First-principles data

[PBEsol] Au (Fm-3m): second-order elastic constant C44 = 35.71 GPa [experiment: C44 42 GPa (fcc)]
[PET-OMat-S (machine-learned potential)] WScC2 (No. 194): second-order elastic constant C44 = 138.2 GPa, VRH Poisson's ratio = 0.224, polycrystalline longitudinal elastic wave velocity vl = 6.856 km/s, transverse sound velocity vt of the polycrystalline aggregate = 4.087 km/s, θD^el = 602.1 K
[MACE-MPA-0 (machine-learned potential)] Cd2Zn2O3S (No. 123): second-order elastic constant C44 = 29.25 GPa
[SevenNet-l3i5 (machine-learned potential)] Li2BiNbO6 (R-3): second-order elastic constant C44 = 72.90 GPa, VRH Poisson's ratio = 0.273, polycrystalline longitudinal elastic wave velocity vl = 5.958 km/s, transverse sound velocity vt of the polycrystalline aggregate = 3.329 km/s, θD^el = 485.5 K
[Stillinger-Weber (force field)] wurtzite CdTe (No. 186): second-order elastic constant C44 = 18.21 GPa, VRH Poisson's ratio = 0.298, polycrystalline longitudinal elastic wave velocity vl = 3.436 km/s, transverse sound velocity vt of the polycrystalline aggregate = 1.844 km/s, θD^el = 189.3 K [experiment: CdTe (zincblende, F-43m): Poisson's ratio 0.41, longitudinal speed of sound 3.4 km/s (300 K), transverse speed of sound 1.7 km/s (300 K), Debye temperature 160 K (calorimetric, low-temperature limit)]
[PET-OMat-S (machine-learned potential)] SnSi3 (P3m1), on the lattice of GeSi3: second-order elastic constant C44 = 25.58 GPa
[rigid-ion Morse (force field)] SnGeO4 (P-421m): second-order elastic constant C44 = 140.3 GPa, VRH Poisson's ratio = 0.260, polycrystalline longitudinal elastic wave velocity vl = 8.040 km/s, transverse sound velocity vt of the polycrystalline aggregate = 4.577 km/s, θD^el = 688.9 K
[PET-OMat-S (machine-learned potential)] InGaNAs (P3m1): second-order elastic constant C44 = 22.38 GPa
[PBE] Ir3RuO8 (No. 148): second-order elastic constant C44 = 140.7 GPa
[PET-OMAD-S+D3(BJ) (machine-learned potential)] wurtzite AlAs: second-order elastic constant C44 = 27.24 GPa, VRH Poisson's ratio = 0.293, empirical-model Hv = 5.083 GPa, polycrystalline longitudinal elastic wave velocity vl = 5.503 km/s, transverse sound velocity vt of the polycrystalline aggregate = 2.975 km/s, θD^el = 351.5 K [experiment: AlAs (F-43m): longitudinal speed of sound 5.7 km/s (approximate, derived from GaAs/AlAs superlattice line frequencies with elastic model, along growth axis, Raman folded acoustic phonons); AlAs (sphalerite, F-43m): microindentation hardness 500 kgf/mm², Debye temperature 417 K; AlAs (zincblende, F-43m): Poisson's ratio 0.3]
[PET-OMAD-S (machine-learned potential)] InYN2 (No. 123): second-order elastic constant C44 = 95.46 GPa
[MACE-MPA-0+D3(BJ) (machine-learned potential)] Bi2O2BrI (No. 99): second-order elastic constant C44 = 20.22 GPa, VRH Poisson's ratio = 0.187